DFT results

* RuNi4Ga5 (P4/mmm), (110) surface, 6.2 Å film: PBEsol density of states within about 0.2 eV of the Fermi energy 0.594 states/eV per atom
* Co5Ga6 (Immm, no. 71), (001) face, 18.0 Å thick film: PBEsol density of states within about 0.2 eV of the Fermi energy 0.557 states/eV per atom
* CaMg5Pt6 (Cmmm), (010) surface, 19.1 Å film: r2SCAN density of states within about 0.2 eV of the Fermi energy 0.298 states/eV per atom
* TaMn2Ge (Fm-3m, no. 225): HSE06 density of states within about 0.2 eV of the Fermi energy 0.259 states/eV per atom, spin polarization near EF -30.84 %, highest spin magnetic moment among all atomic sites 3.594 μB
* PdNi2Ge2 (Pm, no. 6), (010) face, 5.5 Å thick film: BLYP density of states within about 0.2 eV of the Fermi energy 0.658 states/eV per atom
* YScAg4 (Cmmm, no. 65): HSE06 density of states within about 0.2 eV of the Fermi energy 0.325 states/eV per atom
* TiPt2 (Immm), (010) surface, 9.4 Å film: PBEsol density of states within about 0.2 eV of the Fermi energy 0.972 states/eV per atom
* NiCu2Al (I4/mmm): AM05 density of states within about 0.2 eV of the Fermi energy 0.433 states/eV per atom, avg. Fermi velocity vF 6.814 10⁵ m/s
* BaMgPtGe2 (I-4m2), (100) surface, 4.4 Å film: PBEsol (remark: doubtful) density of states within about 0.2 eV of the Fermi energy 0.520 states/eV per atom
* ZrCo2P2 (I4/mmm, no. 139): HSE06 density of states within about 0.2 eV of the Fermi energy 0.233 states/eV per atom, spin polarization near EF -19.23 %, highest spin magnetic moment among all atomic sites 0.885 μB
* Ti2ZnAl3, (100) surface slab, ~8 Å thick, indexed on the ordered crystal's axes, outermost Al replaced by Sn: WC density of states within about 0.2 eV of the Fermi energy 0.612 states/eV per atom
* Ti2NbZn3 (P4/mmm, no. 123), (110) face, 6.0 Å thick film: HISS+SOC density of states within about 0.2 eV of the Fermi energy 0.544 states/eV per atom
* CaPtSiGe2 (I4mm, no. 107), (100) face, 13.1 Å thick film: r2SCAN density of states within about 0.2 eV of the Fermi energy 0.332 states/eV per atom
* CoAsS (Pmn2_1, no. 31), (010) face, 18.1 Å thick film: r2SCAN density of states within about 0.2 eV of the Fermi energy 0.137 states/eV per atom
* Y3NiIn2Ga3 (P-62m, no. 189), (10-10) face, 18.4 Å thick film: BEEF-vdW density of states within about 0.2 eV of the Fermi energy 0.514 states/eV per atom
* NbPtSi (Pnma, no. 62), (001) face, 7.4 Å thick film: r²SCAN+rVV10 density of states within about 0.2 eV of the Fermi energy 0.693 states/eV per atom
* ScZr3Cu4 (P4/mmm, no. 123), (110) face, 11.3 Å thick film: r²SCAN+SOC density of states within about 0.2 eV of the Fermi energy 1.134 states/eV per atom
* BaIr2Sn2 (P4/nmm, no. 129), (100) face, 6.8 Å thick film: PBEsol density of states within about 0.2 eV of the Fermi energy 0.522 states/eV per atom
* ZrPt5Zn4 (P4/mmm, no. 123), (110) face, 8.2 Å thick film: HSE06 density of states within about 0.2 eV of the Fermi energy 0.330 states/eV per atom
* ordered Hf0.5Ti0.5Si0.5Ge0.5 (P2_1/m, no. 11): PBEsol density of states within about 0.2 eV of the Fermi energy 0.376 states/eV per atom
* TiRu5Si4 (P4/mmm, no. 123): HISS density of states within about 0.2 eV of the Fermi energy 0.128 states/eV per atom
* TaMoN (P4/nmm, no. 129), (101) face, 11.4 Å thick film: r²SCAN+SOC (remark: doubtful) density of states within about 0.2 eV of the Fermi energy 0.478 states/eV per atom
* MgZrRh (P4/nmm, no. 129), (100) face, 13.0 Å thick film: r²SCAN-L density of states within about 0.2 eV of the Fermi energy 0.652 states/eV per atom
* Y2ZnIn, (110) surface slab, ~8 Å thick, outermost In replaced by Al: HSE06 density of states within about 0.2 eV of the Fermi energy 0.582 states/eV per atom
* Au3GeSb (P-1), (010) surface, 12.4 Å film: r2SCAN density of states within about 0.2 eV of the Fermi energy 0.388 states/eV per atom
* V3W3Mo (P-1, no. 2), (100) face, 9.2 Å thick film: r2SCAN density of states within about 0.2 eV of the Fermi energy 0.762 states/eV per atom
* W2MoCo3 (Pmm2, no. 25): PBEsol density of states within about 0.2 eV of the Fermi energy 1.129 states/eV per atom, Voigt–Reuss–Hill shear modulus 91.98 GPa, Young's modulus (Voigt–Reuss–Hill average) 249.6 GPa, Poisson's ratio (Voigt–Reuss–Hill average) 0.357, longitudinal sound speed in the polycrystalline material 5.468 km s⁻¹, transverse wave speed cT in a polycrystalline solid 2.580 km s⁻¹
* TiTe2 (P6_3mc, no. 186): rVV10 density of states within about 0.2 eV of the Fermi energy 0.533 states/eV per atom
* FeTi2Si2 (C2/m, no. 12), (010) face, 7.5 Å thick film: PBEsol density of states within about 0.2 eV of the Fermi energy 0.878 states/eV per atom, spin polarization near EF 2.80 %, highest spin magnetic moment among all atomic sites 1.128 μB
* Sc5Al3 (P4/mmm), (110) surface, 4.4 Å film: LDA density of states within about 0.2 eV of the Fermi energy 1.587 states/eV per atom
* HfZrCSb (P-3m1, no. 164): r²SCAN+SOC density of states within about 0.2 eV of the Fermi energy 0.460 states/eV per atom
* MoCr4 (I4/m, no. 87), (100) face, 12.9 Å thick film: LDA density of states within about 0.2 eV of the Fermi energy 0.940 states/eV per atom